Calculated properties

DFT (r2SCAN) run on Sc7Sn3N2 (I4/mmm) finished: CIE L* = 72, CIE a* = 1, color parameter b* = 4, chroma in the CIE L*a*b* colour space = 4
DFT (r2SCAN) run on Ti2RuIn (P4/mmm) finished: 5p-projected electron count per In site in the occupied bands = 2.5, centre of gravity of the occupied In 5p states with respect to the Fermi energy = -3.23 eV